Simulation summary

With r²SCAN, we obtain for Mg_In in In6 Zr1 in Fm-3m (1 of 24 replaced) a N(E) within ~0.4 eV of EF of 0.489 states/eV per atom.